DFT results

K2Rh2SeS3 (space group Cm, #8)
functional: r2SCAN
hole effective mass mh* harmonically averaged over directions: 1.357 m_0